Computed values

revPBE+D3(BJ) predicts that InS (C2/m) (biaxial ε∥ = -1%, (001) plane) has a lowest optical-branch frequency at the BZ center (negative for an imaginary mode) of 47.84 cm-1.

MACE-MPA-0 (machine-learned potential) gives BaCaRu₂O₆ (P4/mmm) a lowest optical-branch frequency at the BZ center (negative for an imaginary mode) of -98.87 cm-1.

DFT-PBEsol gives HgIn (R-3m) (biaxial ε∥ = +1.2%, (0001) plane) a lowest optical-branch frequency at the BZ center (negative for an imaginary mode) of 65.19 cm-1.

DFT-PBE predicts that PdPtSe₂ (P-3m1) has a lowest optical-branch frequency at the BZ center (negative for an imaginary mode) of 54.94 cm-1.

DFT-r2SCAN predicts that GaScO₃ (R-3c) (in the unit cell of InScO₃) has a lowest optical-branch frequency at the BZ center (negative for an imaginary mode) of -40.00 cm-1.

vdW-DF2 gives PdCd₃ (Pm-3m) a lowest optical-branch frequency at the BZ center (negative for an imaginary mode) of 71.43 cm-1.

PET-OMat-S (machine-learned potential) predicts that Pt₂NCl (P-4m2) (biaxial ε∥ = +0.8%, (001) plane) has a lowest optical-branch frequency at the BZ center (negative for an imaginary mode) of 100.3 cm-1.

PET-OMAD-S (machine-learned potential) predicts that NbP (P-6m2) (in the unit cell of WP) has a lowest optical-branch frequency at the BZ center (negative for an imaginary mode) of 423.7 cm-1.

DFT-PBE gives KLaZr₂O₆ (Pmm2) (in the unit cell of KLaTi₂O₆) a lowest optical-branch frequency at the BZ center (negative for an imaginary mode) of 42.69 cm-1, an average ε∞ of 4.747 and a long-wavelength index of refraction (isotropic average) of 2.179.

DFT-PBEsol gives ordered Cd₀.₅Zn₀.₅S (P3m1) a lowest optical-branch frequency at the BZ center (negative for an imaginary mode) of 56.55 cm-1 and an average ε∞ of 6.180.

DFT-r2SCAN gives Si3Ge2Sn (P3m1) (+1% biaxial strain in the (0001) plane, other dimensions held) a lowest optical-branch frequency at the BZ center (negative for an imaginary mode) of 59.94 cm-1.

SevenNet-0 (machine-learned potential) predicts that Pb₂ZrSnO₆ (Pmm2) has a lowest optical-branch frequency at the BZ center (negative for an imaginary mode) of -57.08 cm-1.

DFT-PBEsol predicts that TaN (P6₃mc) has a lowest optical-branch frequency at the BZ center (negative for an imaginary mode) of 79.39 cm-1.

DFT (LDA) predicts that ZrTe₂ (P-3m1) ((0001) biaxial strain, ε∥ = +2%, ε⊥ = 0) has a lowest optical-branch frequency at the BZ center (negative for an imaginary mode) of 102.5 cm-1.

PET-OMat-S (machine-learned potential) gives a 2D form of WSSe (under an in-plane biaxial strain of +2%) a lowest optical-branch frequency at the BZ center (negative for an imaginary mode) of 194.3 cm-1.

DFT-PBE predicts that a 2D form of NbWTe₄ (under an in-plane biaxial strain of +1%) has a lowest optical-branch frequency at the BZ center (negative for an imaginary mode) of 66.31 cm-1.

SevenNet-l3i5 (machine-learned potential) gives Co3PtSi8 (Cmmm) a lowest optical-branch frequency at the BZ center (negative for an imaginary mode) of 60.83 cm-1.

revPBE gives α-CsCl (Pm-3m) (biaxial ε∥ = +1.5%, (001) plane) a lowest optical-branch frequency at the BZ center (negative for an imaginary mode) of 62.81 cm-1.

DFT-PBE gives zinc-blende BN ((001) biaxial strain, ε∥ = +2%, ε⊥ = 0) a lowest optical-branch frequency at the BZ center (negative for an imaginary mode) of 971.3 cm-1 and an average ε∞ of 4.652. When unstrained BN (zincblende, F-43m) is measured, the electronic permittivity is 4.46 (300 K).

DFT-PBEsol predicts that Hg₃SeTe₂ (P-3m1) has a lowest optical-branch frequency at the BZ center (negative for an imaginary mode) of -35.95 cm-1.

MACE-MPA-0 (machine-learned potential) predicts that HfZrTiN₃ (P3m1) has a lowest optical-branch frequency at the BZ center (negative for an imaginary mode) of 102.0 cm-1.

PET-OMat-S (machine-learned potential) predicts that TiAgCu₂ (Fm-3m) has a lowest optical-branch frequency at the BZ center (negative for an imaginary mode) of 144.6 cm-1.

PET-OMat-S (machine-learned potential) predicts that Sr₂NdIn (Fm-3m) has a lowest optical-branch frequency at the BZ center (negative for an imaginary mode) of 44.09 cm-1.

PBE+D3 predicts that GaAlAsSb (P3m1) (biaxial ε∥ = -1.5%, (0001) plane) has a lowest optical-branch frequency at the BZ center (negative for an imaginary mode) of 45.89 cm-1.